BiAgMg [P4/nmm, tetragonal] by PBEsol → energy of formation -0.14 eV/atom
ZnPdPtZr [F-43m, cubic] by rMS-RPBEl → volume 16.4 Å³/atom
Sc3Te2Se [P-3m1, trigonal] by r2SCAN → lattice constant a 4.053 Å, lattice constant c 10.02 Å, density 5.466 g/cm³, mean distance to the nearest neighbour 2.822 Å, shortest distance from Se to its first shell of neighbours 2.712 Å, longest distance from Se to its first shell of neighbours 2.712 Å
ZnHgMgSe3 [P3m1, trigonal], under biaxial strain of -3% in the (11-20) plane by HSE06 (remark: without LO-TO splitting) → top optical phonon 307 cm-1
GaLa3C [Pm-3m, cubic] by PBEsol → Poisson's ratio (Hill average) 0.261, longitudinal speed of sound in a polycrystal 4.116 km/s, transverse speed of sound in a polycrystal 2.342 km/s, elastic Debye temperature 259.7 K
Hg3Mg3Se2S4 [Cm, monoclinic] by r2SCAN+SOC (remark: doubtful: it includes the strain energy of another functional's geometry) → energy of formation -0.90 eV/atom
Cu2Te2Se [C2/m, monoclinic], cell parameters taken from Ag2Te2Se by HSE06 → lowest optical phonon at the zone centre (negative if imaginary) -88.94 cm⁻¹
RhW [Pmma, orthorhombic], under biaxial strain of +2.4% in the (010) plane by HSE06 → lowest optical phonon at the zone centre (negative if imaginary) 50.88 cm⁻¹
PbSiTeO6 [P312], on the lattice of PbGeTeO6 by r2SCAN → lowest optical phonon at the zone centre (negative if imaginary) 69.86 cm⁻¹, mean electronic relative permittivity 4.004, long-wavelength refractive index (mean over directions) 2.001, birefringence (extraordinary less ordinary index) -0.035
GaAlNa2S3Te [P1, triclinic] by DD-PBE0 → calculated band gap 4.23 eV
ilmenite-type ZnTiO3 [R-3] by HSE06+BSE → binding energy of the lowest direct exciton 0.408 eV, energy of the lowest bright exciton 4.407 eV, refractive index at 589 nm with excitons 2.404
Zr4BN3 [Pm-3m, cubic] by PBEsol → energy of formation -1.66 eV/atom